Computed values

When the reaction [C4H9S]* + AlMe3 → Me* + [C4H9S]AlMe2 (AlMe3 = trimethylaluminium) at a full inhibitor layer of butanethiol (bound by BuSH → C4H9S* + ½ H2; 6.1 per nm²), less one molecule per cell, on clean Cu(111) (lateral cell area: 1.48 nm²) is calculated with r2SCAN+rVV10, the net Bader charge of the reacting Cu atom at the TS is 0.14 e, the net Bader charge of the reacting S atom at the TS is -0.56 e, the net Bader charge of the reacting Al atom at the TS is 2.26 e and the net Bader charge of the reacting C atom at the TS is -0.38 e.